Calculated properties

We ran transition-state theory on rev-vdW-DF2//r²SCAN+rVV10 on the reaction Hf(NMe2)4 → C8H23HfN4* + H* (by C-H scission; Hf(NMe2)4 = tetrakis(dimethylamido)hafnium) at a full inhibitor layer of pyridine (bound by pyridine → pyridine*; 2.5 per nm²) on bare Ru(0001) surface (1.57 nm² periodic slab, gas held at 10 Pa) (remark: not checked against measurements; an unconfirmed saddle; assumes that the H is carried off; the inhibitors move aside, over an unknown barrier; with estimated vibrations) and found that its log10 of the site-normalised net rate (s⁻¹) at 150 °C, parallel reactions not considered is -9.7, its log10 of the site-normalised net rate (s⁻¹) at 250 °C, parallel reactions not considered is -9.1 and its log10 of the site-normalised net rate (s⁻¹) at 350 °C, parallel reactions not considered is -8.7. When the process e⁻ + Al(O$_{2}$CH) → Al⁻ + O$_{2}$CH (DEA, gas phase) is calculated with ωB97M-V//ωB97X-D3(BJ) (remark: not checked against measurements), the E$_{th}$ (thermochemical, 0 K) is 5.20 eV.